Simulation summary

With DFT (r2SCAN), we obtain for AuCu3-type USn3 a formation energy from the elements of -0.25 eV atom⁻¹. In the lab, it shows a formation enthalpy of -96.6 kJ/mol (298 K).
Calculations on La5CoAg2 in Pbam with DFT (r2SCAN) yield a Fermi-level DOS projected onto La 5d orbitals (per eV per La atom) of 1.29, a Fermi-level DOS projected onto La 4f orbitals (per eV per La atom) of 0.12, a Fermi-level DOS projected onto Co 3d orbitals (per eV per Co atom) of 0.40 and a Fermi-level DOS projected onto Ag 4d orbitals (per eV per Ag atom) of 0.054.
With DFT (r2SCAN), we obtain for Ni5P4 in P63mc an absorption cross section per unit volume of a small sphere in water from 400 to 700 nm of 15 μm²/μm³ and an absorption cross section per unit volume of a small sphere in water from 700 to 1350 nm of 4.4 μm²/μm³.
With DFT (r2SCAN), we obtain for LaMgPt in P-62m a DOS(E_F) of 0.79 per eV per atom.
With r2SCAN+rVV10, we obtain for Ba2Cu in I4/mmm a Fermi-level DOS projected onto Ba 5d orbitals (per eV per Ba atom) of 0.83 and a Fermi-level DOS projected onto Cu 3d orbitals (per eV per Cu atom) of 0.058.
With DFT (r2SCAN), we obtain for Ti6Rh5Cu in Immm a formation energy from the elements of -0.67 eV atom⁻¹.
Calculations on AuSbTe4 in C2/m with r2SCAN+rVV10 yield a formation energy from the elements of -0.01 eV atom⁻¹.
Calculations on Y2NiAu3 in Pmm2 with DFT (r2SCAN) yield an absorption cross section per unit volume of a small sphere in water from 400 to 700 nm of 24 μm²/μm³ and an absorption cross section per unit volume of a small sphere in water from 700 to 1350 nm of 6.4 μm²/μm³.